Simulation summary

Formula; Space group; Theory; Result
HfN3NbTi; #107; DFT (r2SCAN); formation energy from the elements -1.7 eV atom⁻¹
AgCdAlS3; Cm; hybrid DFT (HSE06); average nearest-neighbor distance at the 4-coordinate Ag site 2.570 angstrom